First-principles data

According to DFT-r2SCAN, Mn2AlGe (space group P4/mmm) has a density of 6.30 g/cm3, an energy relative to the most stable decomposition products of 41 meV atom⁻¹, an E_coh per atom of 3.68 eV/atom and a N(EF) of 0.55 per eV per atom.
At the r²SCAN+rVV10 level, hexagonal Li4Tl2BiSb (space group No. 194) shows a density of 7.18 g/cm3, an energy relative to the most stable decomposition products of 56 meV atom⁻¹, an E_coh per atom of 2.49 eV/atom and a N(EF) of 0.01 per eV per atom.